Computed values

Compound, Symmetry, Theory, Result
Co6AlGe, P4/mmm, r2SCAN, magnetic moment on the aluminum atom -0.07 μ_B; magnetic moment on the germanium atom -0.03 μ_B
Tl2CrPuS4, P2/m, r2SCAN, magnetic moment on the chromium atom 3.00 μ_B; magnetic moment on the plutonium atom 4.61 μ_B
Cl6LiMnPb, #163, r2SCAN+U, magnetic moment on the lead atom -0.03 μ_B; magnetic moment on the manganese atom 4.07 μ_B; magnetic moment on the chlorine atom -0.05 μ_B
Ce2RhSi3, #191, r2SCAN, magnetic moment on the rhodium atom -0.05 μ_B
CuNiP2Zr4, #6, r2SCAN, magnetic moment on the nickel atom 0.13 μ_B
GeHf2Mn3, #166, r2SCAN, magnetic moment on the hafnium atom -0.32 μ_B
K2NiWO2(PO4)2, P41212, r2SCAN+U, magnetic moment on the nickel atom 1.73 μ_B
Cs2F6Mn, #225, r2SCAN+U, magnetic moment on the manganese atom 2.50 μ_B
Al2C2CrTa3, #156, r2SCAN, magnetic moment on the chromium atom 2.01 μ_B
GeNbY, #129, r2SCAN, magnetic moment on the yttrium atom 0.23 μ_B; magnetic moment on the niobium atom 0.07 μ_B
Fe6Ni5Zn, #65, r2SCAN, magnetic moment on the zinc atom -0.07 μ_B
VPt5Ge, P4/mmm, r2SCAN, magnetic moment on the vanadium atom 1.48 μ_B
F6Fr2KMo, #225, r2SCAN+U, magnetic moment on the molybdenum atom 1.75 μ_B; magnetic moment on the fluorine atom 0.03 μ_B
IrNi3, #12, r2SCAN, magnetic moment on the iridium atom 0.57 μ_B
Bi2NiSc6, #189, r2SCAN, magnetic moment on the nickel atom 0.29 μ_B; magnetic moment on the bismuth atom -0.03 μ_B
CrNi2Pt, P4/mmm, r2SCAN, magnetic moment on the chromium atom 2.85 μ_B; magnetic moment on the nickel atom -0.37 μ_B; magnetic moment on the platinum atom -0.12 μ_B
Cl6KPuRb2, #14, r2SCAN+rVV10, magnetic moment on the plutonium atom 4.70 μ_B
GaMn3, #225, r2SCAN, magnetic moment on the gallium atom -0.09 μ_B
O6Rb2RhTl2, #12, r2SCAN, magnetic moment on the rhodium atom 0.54 μ_B
Li2N4PuU, #119, r2SCAN, magnetic moment on the uranium atom 0.13 μ_B; magnetic moment on the plutonium atom 3.48 μ_B
F4O2PuRb2, #12, r2SCAN, magnetic moment on the plutonium atom 1.65 μ_B; magnetic moment on the oxygen atom -0.10 μ_B
TiNbC, P3m1, r2SCAN, magnetic moment on the titanium atom 0.19 μ_B; magnetic moment on the niobium atom 0.10 μ_B
F6MgV, #12, r2SCAN+U, magnetic moment on the vanadium atom 0.79 μ_B
ZrTi5Co4, P4/mmm, r2SCAN, magnetic moment on the zirconium atom -0.06 μ_B